We ran GGA-PBEsol on ScTi₂N₃ (space group I4/mmm) and found that its phonon-limited resistivity along the most conductive direction at room temperature is 20.59 μΩ-cm, its ρ_max/ρ_min over crystal directions is 1.11, its Ziman resistivity ρe-ph at T = 77 K is 1.67 μΩ-cm, its temperature coefficient of the phonon-limited resistivity at room temperature is 0.44 % per K, its τ_Drude(300 K) is 6.2 fs and its unscreened plasma energy ħω_p calculated with the PBEsol functional is 5.98 eV.

We ran r²SCAN on Pt₄Zn₅Ge₃ (space group P4̄2m) and found that its density ρ is 10.62 g/cm3, its energy relative to competing phases is 37 meV/atom, its cohesive energy (E_coh) is 3.87 eV atom⁻¹ and its total density of states (TDOS) at EF is 0.38 per eV per atom.